fcc Co, neutral H interstitial, 27-atom supercell / PBEsol / largest shift of a host atom 0.039 Å